| compound | space group | case | theory | remark | result |
|---|---|---|---|---|---|
| D019 Ni$_3$Sn(0001) | - | film thickness 4.2 Å | LDA | - | density of states within about 0.2 eV of the Fermi energy 1.354 states/eV per atom |
| NbMo | Cmmm | - | PBEsol | - | density of states within about 0.2 eV of the Fermi energy 0.630 states/eV per atom; Fermi velocity averaged over the Fermi surface 7.464 10⁵ m/s |
| NiFe | P-6m2 | (11-20) surface, 8.6 Å film | PBEsol | - | density of states within about 0.2 eV of the Fermi energy 1.044 states/eV per atom; spin polarization near the Fermi level -56.00 %; maximum local spin moment 2.944 Bohr magnetons |
| LaPd2Sb2 | P4/nmm | (100) surface, 9.3 Å film | rev-vdW-DF2 | - | density of states within about 0.2 eV of the Fermi energy 0.551 states/eV per atom |
| L12 Fe$_3$Ni(111) | - | film thickness 6.0 Å | PBE | - | density of states within about 0.2 eV of the Fermi energy 1.142 states/eV per atom; spin polarization near the Fermi level -55.71 %; maximum local spin moment 2.701 Bohr magnetons |
| ZnGePAs | R3m | - | PBE | - | density of states within about 0.2 eV of the Fermi energy 0.232 states/eV per atom; Fermi velocity averaged over the Fermi surface 4.213 10⁵ m/s |
| VS$_2$ (vanadium disulfide) | P-3m1 | 2D sheet, 4-layer stack | LDA (VWN) | - | density of states within about 0.2 eV of the Fermi energy 0.679 states/eV per atom |
| IrSn4 | Ccce | (001) surface, 12.6 Å film | r2SCAN+SOC | - | density of states within about 0.2 eV of the Fermi energy 0.515 states/eV per atom |
| TiSi (titanium monosilicide) | Cmmm | - | r2SCAN | - | density of states within about 0.2 eV of the Fermi energy 0.511 states/eV per atom |
| TiCo(110) | Pm-3m | film thickness 4.1 Å | PBEsol | doubtful | density of states within about 0.2 eV of the Fermi energy 0.953 states/eV per atom; maximum local spin moment 0.000 Bohr magnetons |
| Pd2Co3NiO6 | C2/m | (100) surface, 14.2 Å film | PBE | doubtful | density of states within about 0.2 eV of the Fermi energy 0.357 states/eV per atom |
| 2H-tantalum disulfide | - | 2D sheet, 2-layer stack | PBE+D3(BJ) | - | density of states within about 0.2 eV of the Fermi energy 0.744 states/eV per atom |
| TaVRu$_2$ | P4/mmm | - | PBE | - | density of states within about 0.2 eV of the Fermi energy 0.959 states/eV per atom; Fermi velocity averaged over the Fermi surface 3.533 10⁵ m/s |
| CoNiSi$_2$(110) | Pmm2 | film thickness 4.3 Å | LDA | - | density of states within about 0.2 eV of the Fermi energy 0.771 states/eV per atom; maximum local spin moment 0.000 Bohr magnetons |
| rutile vanadium dioxide | P4$_2$/mnm | - | PBE | - | density of states within about 0.2 eV of the Fermi energy 0.502 states/eV per atom; spin polarization near the Fermi level 99.57 %; maximum local spin moment 0.852 Bohr magnetons |
| orthorhombic nickel monosilicide(100) | Pnma | film thickness 10.2 Å | PBE | - | density of states within about 0.2 eV of the Fermi energy 0.430 states/eV per atom |